With GGA-PBEsol, we obtain for ordered Cs$_{0.5}$K$_{0.5}$PbBr$_{3}$ in Amm2 a mean electron effective mass of 0.25 m_e.